Calculated properties

Task: estimate the optB88-vdW//r2SCAN+rVV10 result for the reaction Ru(EtCp)2 → Ru(EtCp)* + EtCp* (Ru(EtCp)2 = bis(ethylcyclopentadienyl)ruthenium) on Ru (0001), bare (1.01 nm² periodic slab model) (remark: r2SCAN+rVV10 missed its lab check on barriers; a higher saddle may lie on the way; a structure isn't fully relaxed).
Answer: transition-state energy relative to the separated reactants -0.71 eV

Task: estimate the ωB97M-V//ωB97X-D3(BJ) result for gaseous Os(OH)3 (name: trihydroxoosmium).
Answer: energy of the relaxed cation relative to the cation at the neutral geometry -0.33 eV

Q: What does transition-state theory on ωB97M-V//r2SCAN+rVV10 give for the reaction O-[C3H9Si]* + AlMe3 → O-AlMe2* + [C3H9Si]Me (AlMe3 = trimethylaluminium) at a full inhibitor layer of (dimethylamino)trimethylsilane (bound by SiMe3(NMe2) + H* → SiC3H9* + C2H7N; 2.7 per nm²), less one molecule per cell, on a-Al2O3 (7.2 OH/nm²) (1.11 nm² supercell, gas pressure 10 Pa) (remark: not checked against measurements; from a constrained structure, not a true saddle; one patch of a glass that a learned potential made; the slab has a lower form; with estimated vibrations)?
A: The log k (base 10, k in s⁻¹) for the surface reaction from the adsorbed state at 250 °C is -6.0.

Q: What does transition-state theory on r2SCAN+rVV10 give for the reaction Si3H8(g) → SiH(SiH3)2* + H* (dissociative adsorption) at the two atoms of one dimer (bare Si and bare Si) on clean Si(001)-2x1 (2.36 nm² simulation cell) (remark: this method missed its lab check on barriers)?
A: The log10 of the surface reaction rate constant in s⁻¹, starting from the adsorbed state, at 800 °C is 11.2 and the log10 of the surface reaction rate constant in s⁻¹, starting from the adsorbed state, at 1000 °C is 11.4.